## triclinic Pb2CdS2Se (P1), (010) surface, 4.2 Å film
HISS results
calculated lowest direct bandgap: 2.667 eV

## orthorhombic VCoSi (Pnma), (001) surface, 10.1 Å film
optPBE-vdW results
work function: 4.47 eV

## monoclinic Ca2GeS4 (P21), nitrogen substitutional on sulfur (NS) (site 3 of 4), 1 in 16
MACE-MPA-0 (machine-learned potential) results
substitution energy: 2.96 eV

## orthorhombic ordered In0.6Ga0.4N (Imm2), antimony substitutional on nitrogen (SbN) (site 3 of 3), 1 in 15
SevenNet-l3i5 (machine-learned potential) results
substitution energy: 3.51 eV

## YLuO3 (R-3), (10-11) surface, 9.3 Å film
DFT-HSE06 results
valence band maximum below the vacuum level: 5.65 eV

## tetragonal ordered Ba0.5Sr0.5TiO3 (P4mm)
DFT-r2SCAN results
electron effective mass: 0.64 m_e

## H2HgNBr (Pmma)
MACE-MPA-0+D3(BJ) (machine-learned potential) results
volume per atom: 17.0 Å^3/atom

## AuO (P21/c), N substituting for O, 1 in 16
DFT-HSE06 results
calculated largest gap near EF: 1.043 eV
calculated occupied-unoccupied gap: 1.043 eV
total spin magnetic moment of the cell: 1 μ_B
maximum site-projected spin moment: 0.661 μ_B

## rhombohedral Pt5Cu3 (R-3m), neutral vacant platinum site (VPt) (site 1 of 3), 32-atom cell
r2SCAN+SOC results
density of states within about 0.4 eV of the Fermi energy: 0.713 states/eV per atom

## monoclinic ordered ZnSnP1.5As0.5 (C2)
DFT-PBEsol results
calculated largest gap near EF: 0.551 eV
calculated occupied-unoccupied gap: 0.551 eV

## tetragonal perovskite potassium niobium oxide, hafnium substitutional on niobium (HfNb), 1 in 6
vdW-DF results
remark: doubtful: it includes the strain energy of another functional's geometry
substitution energy: -0.29 eV

## SnS2 (R-3m), sheet, 1 layer
rVV10 results
valence band maximum below the vacuum level: 6.92 eV
measured: SnS2 (P-3m1): ionisation energy = 6.44 eV (single crystal, 300 K, slight surface contamination, possible band bending, XPS)

## hexagonal CaLaPt4Sn2 (P-6m2), indium substitutional on tin (InSn), 1 in 8
DFT-PBEsol results
density of states within about 0.4 eV of the Fermi energy: 0.498 states/eV per atom

## hexagonal TaCrGaC (P-6m2), tungsten substitutional on tantalum (WTa), 1 in 8
SevenNet-0 (machine-learned potential) results
substitution energy: 0.59 eV

## CaHf4S8 (R-3m), W substituting for Hf (site 1 of 2), 1 in 8
DFT-PBEsol results
cell parameter a: 7.045 Å
lattice constant c: 19.73 Å
doped-site bond distance d_avg, averaged over the 6 nearest neighbours: 2.457 Å
atomic volume change ΔΩ/Ω0: -2.458 %

## Li4BaAs2 (R-3m)
mBEEF results
calculated lowest direct bandgap: 1.857 eV